With WC, we obtain for PdAu8(110) (I4/mmm) (6.1 Å thin film) (remark: doubtful: it includes the strain energy of another functional's geometry) an E_surf of 1.51 J/m².
With r2SCAN, we obtain for the (11-20) surface of Rh2Co3 (R-3m) (10.3 Å film) an E_surf of 2.32 J/m².